Q: What does r2SCAN meta-GGA give for HfZr2Ru3 (P4/mmm)?
A: The formation energy per atom is -0.77 eV/atom.

Task: estimate the HSE06 hybrid DFT result for AgAl4Si (P4/mmm).
Answer: formation energy per atom 0.08 eV/atom

Task: estimate the GAM result for the Ti-V-Rh-Pt compound Ti₃VRh₂Pt₂ (Fmmm) (remark: not the ground state; doubtful).
Answer: formation energy per atom -0.57 eV/atom

Q: What does r2SCAN+rVV10 give for the W-Ir-Ni compound W₂IrNi (Pmm2)?
A: The formation energy per atom is -0.10 eV/atom.

Task: estimate the revTPSS result for Sc₄As₃N (Pm-3m) (remark: doubtful: it includes the strain energy of another functional's geometry).
Answer: formation energy per atom -1.26 eV/atom

Task: estimate the r2SCAN+D3(BJ) result for the Ti-Nb-In compound TiNbIn₂ (P4/mmm).
Answer: formation energy per atom -0.19 eV/atom

Q: What does HSE06 hybrid DFT give for the Mg-Ag-Zn compound Mg₆AgZn (I4/mmm) (remark: doubtful: it includes the strain energy of another functional's geometry)?
A: The formation energy per atom is -0.05 eV/atom.

Q: What does HSE06 hybrid DFT give for the Co-Ag-Zn compound CoAg₃Zn₄ (P4/mmm) (remark: doubtful: it includes the strain energy of another functional's geometry)?
A: The formation energy per atom is 0.04 eV/atom.

Q: What does AM05 give for the W-Au-Ag compound WAu₂Ag (P4/mmm)?
A: The formation energy per atom is 0.19 eV/atom.

Task: estimate the r2SCAN meta-GGA result for CaScRh2 (P4/mmm).
Answer: formation energy per atom -0.73 eV/atom

Task: estimate the PET-MAD-S 1.6 (machine-learned potential) result for the Ti-Ta-Zn compound Ti₃TaZn₂ (P-3m1).
Answer: formation energy per atom -0.12 eV/atom

Task: estimate the MS1 result for ZrTaSi₂O₇ (C2) (remark: doubtful: it includes the strain energy of another functional's geometry).
Answer: formation energy per atom -2.66 eV/atom